Computed values

compound	case	functional	remark	defect level (0/-1) above EV of a-InGa3Zn2O8 [eV]
N-on-O substitutional defect near the amorphous HfO2/amorphous InGa3Zn2O8 heterointerface	0.6 Å into the amorphous InGa3Zn2O8 from interface 1, at a site bonded to 1 Ga + 1 Hf + 1 Zn	HISS	one site in one model; a metastable level in HSE06; the glass itself may hold the carrier; the same calculation in HSE06 missed its lab check	3.11